Simulation summary

formula & space group & system & functional & remark & result \\
\hline
orthorhombic In₂AlSb₃ & Cmc2₁ & (100) facet, 8.9 Å thick film & DFT (LDA) & - & average DOS within approximately ±0.2 eV of the Fermi level 0.437 states/eV per atom \\
tetragonal Pd₄Au₃Sn & I4/mmm & (100) facet, 6.3 Å thick film & hybrid DFT (HSE06) & - & average DOS within approximately ±0.2 eV of the Fermi level 0.251 states/eV per atom \\
MnP-type PtGe & - & - & MS0 & - & average DOS within approximately ±0.2 eV of the Fermi level 0.245 states/eV per atom \\
Ru7Co & P-6m2 & (11-20) surface, 4.0 Å film & DFT (PBEsol) & - & average DOS within approximately ±0.2 eV of the Fermi level 1.409 states/eV per atom; spin polarization around the Fermi energy 0.54 %; maximum local spin moment 1.597 μB \\
orthorhombic CoNiSi & Pnma & (110) facet, 4.4 Å thick film & hybrid DFT (HSE06) & - & average DOS within approximately ±0.2 eV of the Fermi level 0.215 states/eV per atom; spin polarization around the Fermi energy 64.77 %; maximum local spin moment 1.889 μB \\
rhombohedral BaPdAg₂ & R3̄m & (112̄0) facet, 9.3 Å thick film & HLE17 & - & average DOS within approximately ±0.2 eV of the Fermi level 0.552 states/eV per atom \\
ScBN2 & C2/m & (001) surface, 4.9 Å film & rev-vdW-DF2 & - & average DOS within approximately ±0.2 eV of the Fermi level 0.146 states/eV per atom \\
monoclinic NbWGe₂Si₂ & C2/m & - & DFT (PBEsol) & - & average DOS within approximately ±0.2 eV of the Fermi level 0.260 states/eV per atom \\
hexagonal Ti₄AlGeN₂ & P6̄m2 & (112̄0) facet, 4.5 Å thick film & DFT (r2SCAN) & - & average DOS within approximately ±0.2 eV of the Fermi level 0.720 states/eV per atom \\
orthorhombic MgHf₃N & Cmcm & (110) facet, 12.5 Å thick film & DFT (r2SCAN) & - & average DOS within approximately ±0.2 eV of the Fermi level 0.767 states/eV per atom \\
cubic InNiSb & F4̄3m & (110) facet, 10.9 Å thick film & SG4 & - & average DOS within approximately ±0.2 eV of the Fermi level 0.415 states/eV per atom \\
delta-Al₃Ni₂ & P3̄m1 & - & DFT (PBEsol) & - & average DOS within approximately ±0.2 eV of the Fermi level 0.263 states/eV per atom \\
rocksalt NpTe & - & (110) facet, 4.3 Å thick film & DFT (r2SCAN) & - & average DOS within approximately ±0.2 eV of the Fermi level 1.022 states/eV per atom; spin polarization around the Fermi energy 99.35 %; maximum local spin moment 4.396 μB \\
Mn2TiSe4 & Cm & (010) surface, 8.7 Å film & r²SCAN+rVV10 & - & average DOS within approximately ±0.2 eV of the Fermi level 0.204 states/eV per atom; spin polarization around the Fermi energy 99.70 %; maximum local spin moment 4.501 μB \\
tetragonal ScTe₄ & P4/mcc & - & HISS+SOC & - & average DOS within approximately ±0.2 eV of the Fermi level 0.282 states/eV per atom \\
monoclinic Ca₅LaN₄ & C2/m & (100) facet, 15.2 Å thick film & v2-sregTM & - & average DOS within approximately ±0.2 eV of the Fermi level 0.369 states/eV per atom \\
Sc₂Co₃Al & - & thin film exposing the (101̄0) face, ~9 Å thick, indexed on the ordered crystal's axes, outermost Co replaced by Ir & HSE12s & - & average DOS within approximately ±0.2 eV of the Fermi level 0.465 states/eV per atom; spin polarization around the Fermi energy 13.13 %; maximum local spin moment 2.144 μB \\
tetragonal Hf₄SnGe & P4/mcc & (101) facet, 8.4 Å thick film & DFT (r2SCAN) & - & average DOS within approximately ±0.2 eV of the Fermi level 0.648 states/eV per atom \\
TaVGe & P4/nmm & (100) surface, 5.4 Å film & DFT (r2SCAN) & - & average DOS within approximately ±0.2 eV of the Fermi level 0.736 states/eV per atom \\
orthorhombic CaMg₅Cu₂ & Immm & (010) facet, 12.3 Å thick film & hybrid DFT (HSE06) & doubtful & average DOS within approximately ±0.2 eV of the Fermi level 0.527 states/eV per atom \\
rhombohedral Ba₂PdGe & R3m & (112̄0) facet, 6.7 Å thick film & WC & - & average DOS within approximately ±0.2 eV of the Fermi level 0.841 states/eV per atom \\
RuRh₄Pt₄ & - & thin film exposing the (100) face, ca. 8 Å thick, in the ordered crystal's own setting & AM05 & - & average DOS within approximately ±0.2 eV of the Fermi level 1.562 states/eV per atom \\
hexagonal CaNiSi₂ & P6₃/mmc & (112̄0) facet, 5.8 Å thick film & DFT (LDA) & doubtful & average DOS within approximately ±0.2 eV of the Fermi level 0.614 states/eV per atom \\
rhombohedral TiMo₄ & R3̄m & (101̄1) facet, 11.0 Å thick film & DFT (PBEsol) & - & average DOS within approximately ±0.2 eV of the Fermi level 0.845 states/eV per atom \\
TiRh3 & Pm-3m & (111) surface, 8.8 Å film & HSEsol & - & average DOS within approximately ±0.2 eV of the Fermi level 0.693 states/eV per atom \\
SrCo2Ga5 & Immm & (100) surface, 7.9 Å film & DFT (PBEsol) & - & average DOS within approximately ±0.2 eV of the Fermi level 0.696 states/eV per atom \\
AuCu3-type YPd₃ & - & (111) facet, 11.7 Å thick film & DFT (PBEsol) & - & average DOS within approximately ±0.2 eV of the Fermi level 0.547 states/eV per atom \\
V4AuCuC2 & P-6m2 & (11-20) surface, 7.2 Å film & hybrid DFT (HSE06) & - & average DOS within approximately ±0.2 eV of the Fermi level 0.539 states/eV per atom \\
rhombohedral CoPd₂Ni₄ & R3m & (112̄0) facet, 5.1 Å thick film & DFT (PBEsol) & - & average DOS within approximately ±0.2 eV of the Fermi level 1.636 states/eV per atom; spin polarization around the Fermi energy -80.02 %; maximum local spin moment 2.007 μB \\
tetragonal W₃RuIr₂ & P4/mmm & (101) facet, 10.7 Å thick film & TM & - & average DOS within approximately ±0.2 eV of the Fermi level 0.855 states/eV per atom \\
IrAuSn₄ & - & thin film exposing the (101) face, around 11 Å thick, {111} surface in the parent cubic setting & DFT (PBEsol) & - & average DOS within approximately ±0.2 eV of the Fermi level 0.417 states/eV per atom \\
hexagonal PtAuAg₂ & P6̄m2 & (112̄0) facet, 7.0 Å thick film & MS-PBEl & - & average DOS within approximately ±0.2 eV of the Fermi level 0.390 states/eV per atom \\